Simulation summary

Within hybrid DFT (HSE06), LaCuSe [P4/nmm] is found to have a theoretical bandgap energy of 0.00 eV.
C₈H₅ClN₄ [P1̄] (at 4.5 GPa) was studied in r2SCAN+D3(BJ), where its maximum first-shell N–neighbour separation r_max equals 1.335 Å and its ΔV/V_0 equals -18.97 %.